Computed values

* CaAg4O3 (P-1): r²SCAN cell volume per atom 16.5 Å³/atom
* tetragonal Cr-Rh-Sn compound CrRhSn<sub>2</sub> (P-4n2, #118): r²SCAN cell volume per atom 21.0 Å³/atom